Bi substituting for Ti (site 2 of 3) in Ti10Ga6N (P-31m) (1 in 20) was studied in HSE06 (remark: doubtful: it includes the strain energy of another functional's geometry), where its substitution energy equals 1.86 eV. Bi substituting for W (next to 1 C and 5 N) in NbW3CN3 (Cm) (1 in 9) was studied in PBEsol, where its substitution energy equals 5.11 eV. A Ge-on-Al substitution (site 2 of 3) in Al2S3 (R-3) (1 out of 16) was studied in HSE06, where its substitution energy equals 3.30 eV. Within LDA, an O-on-N substitution in H4MnAs3NS6 (R3) (1 out of 4) (remark: doubtful: it includes the strain energy of another functional's geometry) is found to have a substitution energy of 0.98 eV. Within SevenNet-l3i5 (machine-learned potential), an In-on-Al substitution (next to 1 As and 3 Sb) in Al4PAsSb2 (P3m1) (1 out of 36) is found to have a substitution energy of 0.50 eV. Within r2SCAN, a Mn-on-B substitution in cubic BP (1 out of 27) is found to have a substitution energy of 3.12 eV. A Cd-on-Zr substitution in Zr3Zn3N (Fd-3m) (1 out of 12) was studied in MACE-MPA-0 (machine-learned potential), where its substitution energy equals 1.85 eV. Within r²SCAN+SOC, a vanadium-on-Nb substitution (next to 6 Mo, 6 Nb and 2 W) in Nb5W2Mo5 (C2/m) (1 out of 15) (remark: doubtful: it includes the strain energy of another functional's geometry) is found to have a substitution energy of 0.11 eV.